[BLYP+SOC] PdNi3 (P4/mmm), (110) surface, 5.5 Å film (remark: doubtful: it includes the strain energy of another functional's geometry): surface energy σ = 1.21 J m⁻²
[LDA] Ca1 Pd2 Sb1(110) surface (No. 62), 7.8-Å-thick slab: work function Φ = 4.21 eV
[HSE06] La1 Y14 Zr1 (No. 123), neutral Zr interstitial, 32-atom supercell, elemental reference states (remark: doubtful: it includes the strain energy of another functional's geometry): defect formation energy = 1.84 eV
[r2SCAN] La1 O2 Sb1 Y1 (No. 107): electronic DOS in a window of about ±0.2 eV centered on the Fermi energy = 0.150 states/eV per atom
[PET-MAD-S 1.6 (machine-learned potential)] Au1 Cu2 Pd3 Sn8 (No. 6): v_t (polycrystal) = 1.705 km s⁻¹, θ_D from elastic constants = 206.1 K
[HSE12] Ta3Mo5 (P4/mmm), V substituting for Mo (next to 2 Mo and 6 Ta), 1 in 20: electronic DOS in a window of about ±0.4 eV centered on the Fermi energy = 0.480 states/eV per atom
[PBEsol] Ge3 Ti4 V1(100) surface (No. 140), 9.9-Å-thick slab: electronic DOS in a window of about ±0.2 eV centered on the Fermi energy = 1.020 states/eV per atom, electron spin polarization in an energy window around E_F = 1.12 %, largest atomic spin magnetic moment = 0.728 μB
[SevenNet-l3i5 (machine-learned potential)] Ca1 Pt3 Si1(100) surface (No. 107), 8.0-Å-thick slab: surface energy σ = 1.30 J m⁻²
[r2SCAN] AuAg8 (I4/mmm), (110) surface, 6.1 Å film: surface energy σ = 1.05 J m⁻²
[r²SCAN+SOC] Se5 Ti3 (No. 2), substitutional P on the Se site (site 3 of 5), substitution level 1/20: electronic DOS in a window of about ±0.4 eV centered on the Fermi energy = 0.573 states/eV per atom
[r2SCAN] Hf3 N4 Nb1 (No. 166), substitutional Bi on the Nb site, substitution level 1/4: a = 3.204 Å, c-axis lattice parameter = 31.85 Å, ⟨d⟩ from the doped site to its 6 NNs = 2.423 Å, relative change in volume per atom = 3.601 %
[SG4] S4 Sn1 Te1 (No. 12), 2D sheet, thickness of 2 layers: direction-averaged hole mass m_h (harmonic mean) = 0.493 m0
[PET-OMAD-S (machine-learned potential)] Cu2 S1 Se2 Si1 (No. 36): average volume per atom = 19.0 Å³/atom
[MACE-MPA-0 (machine-learned potential)] In2GaAsSb2 (I-4m2), (100) surface, 8.8 Å film: surface energy σ = 0.41 J m⁻²
[r²SCAN+rVV10] Mo3 S6 Se2 Sn1 (No. 156), substitutional P on the S site (site 2 of 6), substitution level 1/18: energy of substitution = 1.62 eV
[PET-OMat-S (machine-learned potential)] Al6 Ir2 Nb3 Ta1 (No. 156): average volume per atom = 15.7 Å³/atom